Computed values

gaseous Nb(NMe2)2, name: bis(dimethylamido)niobium by PBE0-D3(BJ)//ωB97X-D3(BJ) (remark: the doublet is spin-contaminated, so the true gap may differ much) -> relative electronic energy of the doublet state (quartet = 0) 0.37 eV
gaseous IrO, name: iridium monoxide by PBE0-D3(BJ)//ωB97X-D3(BJ) (remark: the doublet is spin-contaminated, so the true gap may differ much; a ground state's spin is unsure) -> relative electronic energy of the doublet state (quartet = 0) 0.25 eV
gaseous NbO(NH2)⁻, quartet, anion of: amidooxoniobium by ωB97M-V//ωB97X-D3(BJ) (remark: the doublet is spin-contaminated, so the true gap may differ much; a ground state's spin is unsure) -> relative electronic energy of the doublet state (quartet = 0) 0.06 eV
gaseous IrS, name: iridium monosulfide by ωB97M-V//ωB97X-D3(BJ) (remark: the doublet is spin-contaminated, so the true gap may differ much) -> relative electronic energy of the doublet state (quartet = 0) 0.47 eV